First-principles data

## RbInP2O7 [P21/c]
r²SCAN results
E_above_hull: 0.0 meV per atom
atomisation energy per atom: 5.10 eV/atom
volumetric mass density: 3.82 g cm⁻³

## FeCoGaAl [Pmmm]
r²SCAN results
nearest-neighbour Co–Ga distance: 2.49 Å
nearest-neighbour Fe–Al distance: 2.49 Å